r2SCAN gives DyFe2Co9 [P4/mbm] a D_calc of 8.96 g/cm3, a ΔE vs. competing phases of 55 meV/atom and an electronic density of states at the Fermi level N(EF) of 0.90 per eV per atom.
r2SCAN gives Ca3Al4 [Immm] a D_calc of 2.14 g/cm3, a ΔE vs. competing phases of 54 meV/atom, a crystal binding energy relative to isolated atoms of 3.22 eV atom⁻¹ and an electronic density of states at the Fermi level N(EF) of 0.43 per eV per atom.
r2SCAN predicts that Fe2CoNi [P2/m] has a D_calc of 8.32 g/cm3, a ΔE vs. competing phases of 46 meV/atom, a crystal binding energy relative to isolated atoms of 4.80 eV atom⁻¹ and an electronic density of states at the Fermi level N(EF) of 0.42 per eV per atom.
r2SCAN gives YScTe2SeS [P-1] a D_calc of 5.10 g/cm3 and a crystal binding energy relative to isolated atoms of 4.61 eV atom⁻¹.
r2SCAN gives LiMn2B7 [Pm] a D_calc of 4.23 g/cm3, a ΔE vs. competing phases of 304 meV/atom, a crystal binding energy relative to isolated atoms of 5.15 eV atom⁻¹ and an electronic density of states at the Fermi level N(EF) of 0.12 per eV per atom.
r2SCAN+rVV10 gives TiSb2 [I4/mcm] a D_calc of 7.53 g/cm3, a ΔE vs. competing phases of -50 meV/atom, a crystal binding energy relative to isolated atoms of 3.95 eV atom⁻¹ and an electronic density of states at the Fermi level N(EF) of 0.18 per eV per atom.
PBEsol predicts that titanium digermanide [P6_222] has a D_calc of 6.91 g/cm3, a ΔE vs. competing phases of 11 meV/atom and an electronic density of states at the Fermi level N(EF) of 0.45 per eV per atom. Experimentally, TiGe2 (TiSi2 type, Fddd) has a density of 6.69 g/cm³ (X-ray).
r2SCAN gives Sr2LaAlGe2O9 [P3m1] a D_calc of 6.35 g/cm3, a ΔE vs. competing phases of 44 meV/atom and a crystal binding energy relative to isolated atoms of 5.81 eV atom⁻¹.